Within DFT-r2SCAN, LaY2Mg (P4/mmm, tetragonal) is found to have a spectral extent of optical hyperbolicity of 0.00 eV and a mean ε2 over 800–2500 nm (interband only, no Drude term) of 32.
Within DFT-r2SCAN, LaPdCuGa2 (I-4m2) is found to have a spectral extent of optical hyperbolicity of 0.00 eV and a mean ε2 over 800–2500 nm (interband only, no Drude term) of 34.
Ca4PdAl3 (Pmm2, orthorhombic) was studied in DFT-r2SCAN, where its spectral extent of optical hyperbolicity equals 0.00 eV and its mean ε2 over 800–2500 nm (interband only, no Drude term) equals 32.
Ag2In (Cmcm, orthorhombic) was studied in DFT-r2SCAN, where its spectral extent of optical hyperbolicity equals 0.00 eV and its mean ε2 over 800–2500 nm (interband only, no Drude term) equals 21.
Ni5InTe (P4/mmm, tetragonal) was studied in DFT-r2SCAN, where its spectral extent of optical hyperbolicity equals 0.00 eV and its mean ε2 over 800–2500 nm (interband only, no Drude term) equals 58.
Within DFT-r2SCAN, Mg3Au2In3 (P-62m, hexagonal) is found to have a spectral extent of optical hyperbolicity of 0.00 eV and a mean ε2 over 800–2500 nm (interband only, no Drude term) of 66.
Nb5Zn (P4/mmm) was studied in DFT-r2SCAN, where its spectral extent of optical hyperbolicity equals 0.00 eV and its mean ε2 over 800–2500 nm (interband only, no Drude term) equals 56.
Within DFT-r2SCAN, Sr2Rh4Sn3Sb (P-4m2) is found to have a spectral extent of optical hyperbolicity of 0.00 eV and a mean ε2 over 800–2500 nm (interband only, no Drude term) of 40.
Within DFT-r2SCAN, Sc5Pt6In (Immm) is found to have a spectral extent of optical hyperbolicity of 0.00 eV and a mean ε2 over 800–2500 nm (interband only, no Drude term) of 39.
BaLaAg4 (Pmmm, orthorhombic) was studied in DFT-r2SCAN, where its spectral extent of optical hyperbolicity equals 0.00 eV and its mean ε2 over 800–2500 nm (interband only, no Drude term) equals 30.
Within DFT-r2SCAN, Pt2InSn (Pmmn, orthorhombic) is found to have a spectral extent of optical hyperbolicity of 0.00 eV and a mean ε2 over 800–2500 nm (interband only, no Drude term) of 13.
Within DFT-r2SCAN, In5Ga4Sn2 (C2/m) is found to have a spectral extent of optical hyperbolicity of 0.00 eV and a mean ε2 over 800–2500 nm (interband only, no Drude term) of 92.